Calculated properties

Q: What does r2SCAN give for La2IrPdC (P4/mmm)?
A: The calculated band gap with spin-orbit coupling is 0.00 eV.